Calculated properties

- GaN, H-Fe pair (H<sub>i</sub>–Fe<sub>Ga</sub>), charge +1, spin 5/2, about C3v symmetry, nucleus: Ga with 4 N at 1.90 to 2.01 Å and 1 Fe at 2.65 Å, 2.65 Å from the atom with the most spin, mean of 3 alike: PBEsol on HSE06 geometries (remark: the isotropic part lacks core polarization) ⁶⁹Ga isotropic hyperfine coupling 5.75 MHz, ⁶⁹Ga anisotropic hyperfine parameter b (A∥ = a + 2b) 1.11 MHz